Simulation summary

WRuNi2 [I-4m2] by r2SCAN+rVV10 → E_f 0.0 eV/atom
IrRh2In4 [R-3m] by optB88-vdW (remark: doubtful: it includes the strain energy of another functional's geometry) → E_f -0.2 eV/atom
MoReS3Te [Pmn2_1], sheet, 1 ML by r2SCAN+D3(BJ) → E_f -0.5 eV/atom
Ga3PtAg12 [Im-3m] by DFT-PBEsol → E_f 0.0 eV/atom
silver aluminum ditelluride (AgAlTe2) [Pmn2_1] by DFT-HSE06 → E_f -0.4 eV/atom
Ti4MnRh3 [P4/mmm] by DFT-PBEsol → E_f -0.7 eV/atom
corundum-type Mg4Ta2O9 by SCAN (remark: doubtful: it includes the strain energy of another functional's geometry) → E_f -3.2 eV/atom
Au5Ga2Sn2 [P-1] by DFT-PBEsol → E_f -0.2 eV/atom